[r²SCAN+U] Y2CoCrO6 (P21/c): bulk modulus = 203 GPa
[DFT (r2SCAN)] rhombohedral Ag6(TeO6)(O2) (R-3, No. 148): bulk modulus = 46 GPa
[DFT (r2SCAN)] Sc3Ir2Zn (P4/mmm): bulk modulus = 132 GPa
[DFT (r2SCAN)] trigonal SrCaAu2Ge2 (P-3m1, No. 164): bulk modulus = 62 GPa
[DFT (r2SCAN)] hexagonal Ti4GeSiC2 (P-6m2, No. 187): bulk modulus = 170 GPa
[DFT (r2SCAN)] orthorhombic InTa2S4 (Imm2, No. 44): bulk modulus = 54 GPa
[DFT (r2SCAN)] triclinic Sr(PF6)F (P-1, No. 2): bulk modulus = 34 GPa
[DFT (r2SCAN)] tetragonal La5AgIn4 (P4/mmm, No. 123): bulk modulus = 50 GPa
[DFT (r2SCAN)] Sr2Mg12Au7 (P-6): bulk modulus = 60 GPa
[DFT (r2SCAN)] monoclinic Na2Sn(C2O4)2 (C2/c, No. 15): bulk modulus = 27 GPa
[DFT (r2SCAN)] rhombohedral MgIn2N2 (R-3m, No. 166): bulk modulus = 115 GPa
[r²SCAN+rVV10] trigonal Ba3Ag2Zn2Sb4 (P-3m1, No. 164): bulk modulus = 46 GPa